## Mg4ScSe5 [I4/mmm], (001) surface, 13.7 Å thick
HSE06 hybrid DFT results
theoretical band-gap energy: 0.0 eV

## Mg2Ta2Ir3 [R-3m], neutral Ir vacancy (14-fold site), 28-atom cell
DFT (PBEsol) results
electronic density of states near the Fermi level (within about 0.4 eV): 0.453 states/eV per atom

## ScSeS [P-1], neutral S vacancy, 36-atom cell
r2SCAN meta-GGA results
mean outward displacement of first-shell atoms from the defect site: 0.354 Å
maximum displacement of a host atom from its unrelaxed position: 0.481 Å

## B2 PdCu [Pm-3m]
LAK results
electronic density of states near the Fermi level (within about 0.4 eV): 0.997 states/eV per atom

## Ru2Ir9Co [P4/mmm], Rh dopant on a Co site (Rh_Co), 1 in every 4 substituted
DFT (PBEsol) results
electronic density of states near the Fermi level (within about 0.4 eV): 0.943 states/eV per atom
spin polarization near the Fermi level: -1.03 %

## Co2Pd2Ni3 [Imm2], (110) surface, 10.4 Å thick
DFT-LDA results
electronic density of states near the Fermi level (within about 0.2 eV): 1.303 states/eV per atom
spin polarization near the Fermi level: -78.79 %
largest single-site spin moment (m_max): 1.894 μB

## Sr2Pt3AuGe4 [P-4m2], neutral Pt vacancy (5-fold site), 30-atom cell, from the pure elements
r2SCAN meta-GGA results
formation enthalpy: 2.4 eV

## Co2PdNi3 [C2/m], (010) surface, 11.4 Å thick
HSE06 hybrid DFT results
theoretical band-gap energy: 0.0 eV

## NaCrSe2 [R3m], (11-20) surface, 9.3 Å thick
DFT (PBEsol) results
net spin moment: 0.8 μB per atom

## Rh2Pt7 [P-31m], neutral Pt vacancy (V_Pt) (next to 10 Pt and 2 Rh), supercell of 27 atoms
HSE06 hybrid DFT results
electronic density of states near the Fermi level (within about 0.4 eV): 1.060 states/eV per atom

## GaAlAsSb [Pmm2], (010) surface, 18.8 Å thick
DFT (PBEsol) results
surface energy: 0.6 J m-2

## InAlGaAs2Sb [P1]
HSEsol results
volume: 26 Å3/atom

## Rh5Zn4Si [P4/mmm], (101) surface, 8.7 Å thick
N12 results
work function Φ: 3.9 eV

## Ti2Mn3Si [P63/mmc], (10-10) surface, 8.2 Å film
DFT (PBEsol) results
average distance from each atom to its closest neighbor: 2.399 Å
film thickness measured between the outermost atomic centers: 7.201 Å
smallest interatomic separation: 2.026 Å

## LiO2 [Pbca], (100) surface, 7.7 Å thick
DFT (PBEsol) results
average distance from each atom to its closest neighbor: 1.543 Å
film thickness measured between the outermost atomic centers: 6.508 Å
smallest interatomic separation: 1.306 Å

## Sc8CS4 [R-3m], Zr dopant on a Sc site (Zr_Sc) (4-fold site), doped with 12.5% zirconium
DFT-LDA results
electronic density of states near the Fermi level (within about 0.4 eV): 0.593 states/eV per atom